Within r²SCAN, monoclinic CsLiSO3·2H2O(110) (Cm) is found to have a surface energy σ of 0.33 J/m2.
The (100) surface of MgCdSe2 (P-4m2) was studied in r²SCAN+rVV10, where its surface energy σ equals 0.56 J/m2.
Within r²SCAN+rVV10, rhombohedral Zn2TeSe(01-18) (R3m) is found to have a surface energy σ of 0.46 J/m2.
Within r²SCAN, the (310) surface of spinel ZnGa2O4 (Fd-3m) (remark: may be polar) is found to have a surface energy σ of 1.60 J/m2.
orthorhombic Pd5NaSi2(011) (Immm) was studied in r²SCAN, where its surface energy σ equals 1.23 J/m2.
Within r²SCAN+rVV10, 2H-WTe2(0001) is found to have a surface energy σ of 0.20 J/m2.
Within r²SCAN, orthorhombic Ni7Ge4(101) (Imm2) (non-spin-polarized) is found to have a surface energy σ of 1.60 J/m2.
orthorhombic Tc4Zr3U(001) (Pmmm) was studied in r²SCAN, where its surface energy σ equals 2.20 J/m2.
Within r²SCAN, cubic Ag3SeO4F(100) (P-43m) (remark: may be polar) is found to have a surface energy σ of 0.62 J/m2.
Within r²SCAN, cubic Rh7Mg4As6(100) (Im-3m) is found to have a surface energy σ of 1.42 J/m2.
The (213) surface of KIO4 (I41/a) was studied in r²SCAN (remark: may be polar), where its surface energy σ equals 0.41 J/m2.
tetragonal InZn2LiSe4(110) (I-42m) was studied in r²SCAN+rVV10, where its surface energy σ equals 0.55 J/m2.
Within r²SCAN, monoclinic Cr2NaS4(11-1) (P2/m) is found to have a surface energy σ of 0.44 J/m2.
rhombohedral AuPd(02-21) (R-3m) was studied in r²SCAN, where its surface energy σ equals 1.38 J/m2.
The (211) surface of OsGe (P213) was studied in r²SCAN (remark: may be polar), where its surface energy σ equals 1.84 J/m2.
Within r²SCAN, tetragonal Fe3B2(301) (P4/mbm) is found to have a surface energy σ of 2.80 J/m2.